[harmonic transition-state theory on r2SCAN+rVV10//rev-vdW-DF2] dissociation of adsorbed NH3 into adsorbed NH2 and H on CH2CHCHCH2-precovered Mo(110) (1.8 CH2CHCHCH2 per nm²), 1.12 nm² cell (remark: the same calculation in rev-vdW-DF2 missed its lab check on clean surfaces' barriers; the layer has a lower arrangement that the search missed; any barrier to entering the layer is left out): log10 of the reaction probability per collision from the gas (300 °C, if the layer doesn't block it) = -0.1
[harmonic transition-state theory on optB88-vdW//rev-vdW-DF2] the reaction Cu(P(CH3)3)(acac)* → Cu(P(CH3)3)* + acac* on Al-terminated θ-CuAl2(001) precovered with 21.9 Cu per nm², 1.83 nm² cell, acac: acetylacetonate (remark: the same calculation in rev-vdW-DF2 missed its lab check on clean surfaces' barriers; the saddle has no imaginary mode on a rigid slab; the surface itself rearranges; counts from the reactant's rearranged layer; the layer is metastable; may be too fast, as any rise to the separated fragments isn't counted): log10 of the reaction probability per collision from the gas (300 °C) = 0.0
[harmonic transition-state theory on rev-vdW-DF2] reaction AlH(CH3)2* → AlH(CH3)* + CH3* on Al/Ni-terminated NiAl(110) precovered with 3.0 (EtCp) per nm², 1.64 nm² cell (remark: this method missed its lab check on clean surfaces' barriers; the saddle has no imaginary mode on a rigid slab; any barrier to entering the layer is left out): log10 of the reaction probability per collision from the gas (300 °C, if the layer doesn't block it) = -0.5
[harmonic transition-state theory on rev-vdW-DF2] reaction Rh(CH2CHCHCH2)(Cp)* → Rh(CH2CHCHCH)(Cp)* + H* on Rh(111) precovered with 10.2 O per nm², 1.57 nm² cell (remark: this method missed its lab check on clean surfaces' barriers; any barrier to entering the layer is left out; may be too fast, as any rise to the separated fragments isn't counted): log10 of the reaction probability per collision from the gas (300 °C, if the layer doesn't block it) = -2.4
[harmonic transition-state theory on r2SCAN+rVV10//rev-vdW-DF2] reaction Ir(EtCp)(chd)* → Ir(chd)* + (EtCp)* on Ir(211) precovered with 7.7 NH per nm², 1.82 nm² cell, chd: 1,3-cyclohexadiene (remark: the same calculation in rev-vdW-DF2 missed its lab check on clean surfaces' barriers; may be too fast, as any rise to the separated fragments isn't counted): log10 of the reaction probability per collision from the gas (300 °C, if the layer doesn't block it) = 0.0
[harmonic transition-state theory on RPBE//rev-vdW-DF2] surface reaction MoO2Cl2_ad → MoO2Cl_ad + Cl_ad on Si-terminated Mo3Si(110) in the presence of 14.8 coadsorbed H per nm², 1.35 nm² cell (remark: the layer rearranges into a higher form than its reference, and a lower one may exist; may be too fast, as any rise to the separated fragments isn't counted): log10 of the reaction probability per collision from the gas (300 °C, if the layer doesn't block it) = -4.7
[harmonic transition-state theory on RPBE//rev-vdW-DF2] reaction Ru(CH2CHCHCH2)(PhEt)* → Ru(CH2CHCHCH)(PhEt)* + H* on Ru(0001) precovered with 7.5 H per nm², 1.59 nm² cell, PhEt: ethylbenzene (remark: the barrier may be far too high, as the path may not begin at the reactant's lowest pose; may be too fast, as any rise to the separated fragments isn't counted): log10 of the reaction probability per collision from the gas (300 °C, if the layer doesn't block it) = -9.0
[harmonic transition-state theory on optB88-vdW//rev-vdW-DF2] SiH2I2* → SiH2I* + I* on Co/Si-terminated CoSi(100) with 3.2 Me-amd per nm², 1.56 nm² cell, Me-amd: N,N'-dimethylacetamidinate (remark: the same calculation in rev-vdW-DF2 missed its lab check on clean surfaces' barriers; the layer has a lower arrangement that the search missed; the saddle has no imaginary mode on a rigid slab; any barrier to entering the layer is left out; the saddle is mainly another motion than the bond's breaking): log10 of the reaction probability per collision from the gas (300 °C, if the layer doesn't block it) = -2.7
[harmonic transition-state theory on optB88-vdW//rev-vdW-DF2] reaction SiH3Cl* → SiH2Cl* + H* on Si-terminated CoSi2(111) precovered with 1.3 iPr-amd per nm², 1.49 nm² cell, iPr-amd: N,N'-diisopropylacetamidinate (remark: the same calculation in rev-vdW-DF2 missed its lab check on clean surfaces' barriers; any barrier to entering the layer is left out; DFT didn't follow the whole path): log10 of the reaction probability per collision from the gas (300 °C, if the layer doesn't block it) = -5.6
[harmonic transition-state theory on RPBE//rev-vdW-DF2] the reaction MoH2Cp2* → MoH2(Cp)* + (Cp)* on Si-terminated tetragonal MoSi2(112) precovered with 6.1 Cl per nm², 1.65 nm² cell (remark: the surface itself rearranges; the layer rearranges into a higher form than its reference, and a lower one may exist; the search may have missed a lower arrangement of the layer; may include a further rebuilding of the surface; DFT didn't follow the whole path; may be too fast, as any rise to the separated fragments isn't counted): log10 of the reaction probability per collision from the gas (300 °C, if the layer doesn't block it) = -43.8
[harmonic transition-state theory on r2SCAN+rVV10//rev-vdW-DF2] the reaction SiH2I2* → SiHI2* + H* on Si-terminated PtSi(011) (axes b < a < c) precovered with 5.1 F per nm², 1.58 nm² cell (remark: the same calculation in rev-vdW-DF2 missed its lab check on clean surfaces' barriers; any barrier to entering the layer is left out): log10 of the reaction probability per collision from the gas (300 °C, if the layer doesn't block it) = -3.9
[harmonic transition-state theory on r2SCAN+rVV10//rev-vdW-DF2] surface reaction NbI5_ad → NbI4_ad + I_ad on Si-terminated NbSi2(10-12) in the presence of 9.8 coadsorbed H per nm², 1.53 nm² cell (remark: the same calculation in rev-vdW-DF2 missed its lab check on clean surfaces' barriers; the surface itself rearranges; the layer rearranges into a higher form than its reference, and a lower one may exist; any barrier to entering the layer is left out; may be too fast, as any rise to the separated fragments isn't counted): log10 of the reaction probability per collision from the gas (300 °C, if the layer doesn't block it) = 0.0
[harmonic transition-state theory on RPBE//rev-vdW-DF2] SiH2I2* → SiHI2* + H* on Ni/Si-terminated NiSi(111) with 2.6 preadsorbed PF3 per nm², 1.16 nm² cell (remark: the barrier may be too high, as the path starts above the reactants' lowest state; the layer rearranges into a higher form than its reference, and a lower one may exist; any barrier to entering the layer is left out): log10 of the reaction probability per collision from the gas (300 °C, if the layer doesn't block it) = -17.7
[harmonic transition-state theory on RPBE//rev-vdW-DF2] W(CH3)6* → W(CH2)(CH3)5* + H* on I-precovered, Si-terminated tetragonal WSi2(112) (4.8 I/nm²), 1.24 nm² cell (remark: the surface itself rearranges; the layer rearranges into a higher form than its reference, and a lower one may exist; a lower path, on which other bonds change too, may exist; only an estimate, as no saddle converged; may be too fast, as any rise to the separated fragments isn't counted): log10 of the reaction probability per collision from the gas (300 °C, if the layer doesn't block it) = -40.1